1. orthorhombic ordered Hg0.75Zn0.25S (Amm2): SevenNet-l3i5 (machine-learned potential) largest normal-mode wavenumber at the simulation cell's Brillouin-zone center 284.5 cm^-1
2. monoclinic Na2PdF4 (P2_1/c): DFT-r2SCAN largest normal-mode wavenumber at the simulation cell's Brillouin-zone center 520.2 cm^-1
3. Li3NbTe4 (P-43m): DFT-PBEsol largest normal-mode wavenumber at the simulation cell's Brillouin-zone center 377.4 cm^-1, ν (Hill average) 0.342
4. cubic indium nitride (F-43m): PET-OMAD-S (machine-learned potential) largest normal-mode wavenumber at the simulation cell's Brillouin-zone center 557.2 cm^-1
5. trigonal NaAg2Cu3Cl6 (P31m): PET-OMat-S (machine-learned potential) largest normal-mode wavenumber at the simulation cell's Brillouin-zone center 228.8 cm^-1, ΔH_mix relative to AgCuCl2 (P3m1) and NaCuCl2 (P3m1) -4.927 meV per atom
6. tetragonal SrCaAu4O8 (I-4): revPBE largest normal-mode wavenumber at the simulation cell's Brillouin-zone center 573.1 cm^-1, ΔH_mix relative to SrAu2O4 (I41/a) and CaAu2O4 (I41/a) 3.153 meV per atom
7. zinc-blende Si0.5Ge0.5: GFN1-xTB (tight binding) largest normal-mode wavenumber at the simulation cell's Brillouin-zone center 331.9 cm^-1, ΔE_mix vs. Fd-3m Si and Fd-3m Ge -50.24 meV per atom
8. HfZrTi2O8 (P2): DFT-PBE largest normal-mode wavenumber at the simulation cell's Brillouin-zone center 788.1 cm^-1, ΔH_mix relative to ZrTiO4 (P2/c) and HfTiO4 (P2/c) 0.139 meV per atom
9. orthorhombic Nb4TaC4N (Amm2): PET-MAD-S 1.6 (machine-learned potential) largest normal-mode wavenumber at the simulation cell's Brillouin-zone center 518.0 cm^-1, ΔH_mix relative to Nb4TaN5 (Amm2) and Nb4TaC5 (Amm2) -32.54 meV per atom
10. monoclinic Li2TaNbO6 (C2): DFT-PBEsol largest normal-mode wavenumber at the simulation cell's Brillouin-zone center 761.2 cm^-1
11. cubic ordered Sc0.25Al0.75N (Pm-3m): PET-OMAD-S (machine-learned potential) largest normal-mode wavenumber at the simulation cell's Brillouin-zone center 715.0 cm^-1, ΔH_mix relative to ScN (Fm-3m) and AlN (Fm-3m) 158.0 meV per atom
12. cubic Hf3ScN4 (Pm-3m): DFT-PBE largest normal-mode wavenumber at the simulation cell's Brillouin-zone center 493.8 cm^-1, ΔH_mix relative to HfN (Fm-3m) and ScN (Fm-3m) -53.45 meV per atom